Computed values

Calculations on NH3 adsorbed on graphite(0001) (coverage 0.77 per nm², intact) with r2SCAN+rVV10 yield a minimum non-bonding separation of adsorbate N from surface C of 3.26 Å and a largest Δr(N–H) upon adsorption of 0.001 Å.